Compound, Case, Method, Remark, Result
SiO2(101) surface (α-cristobalite) bearing 4.9 OH/nm² as single silanols, "reaction O-Ru(EtCp)* + H2O + H2O → O-Ru(OH)* + EtCpH + H2O (co-reactant's ligand exchange; following O-H* + Ru(EtCp)(dmpd) → O-Ru(EtCp)* + Hdmpd; the grafted Ru is bonded to one O and one OH of the surface; dmpd = 2,4-dimethylpentadienyl), slab model with a 1.63 nm² lateral cell", RPBE//r²SCAN+rVV10, not checked against measurements, "co-adsorption energy of the two molecules in the initial state, with negative values meaning binding -0.83 eV"
"Si(100)(2×1)-H, one H atop each dimer atom", "etch step (*Si)2SiF2 + HF(g) + NH3(g) → (*Si)SiF3 + *SiH + NH3(g) (HF breaking the Si-Si back bond, with NH3 as the proton's relay; once the site has reacted with 1 HF), periodic surface cell, 1.18 nm² in area", ωB97M-V//r²SCAN+rVV10, not checked against measurements, "total co-adsorption energy of the two molecules in the initial state, negative for binding -0.96 eV; energy change of reaction, separated reactants to products after desorption -1.32 eV; reaction energy to the adsorbed products, referenced to the separated reactants, excluding desorption -1.58 eV; E_des of the gaseous product 0.25 eV"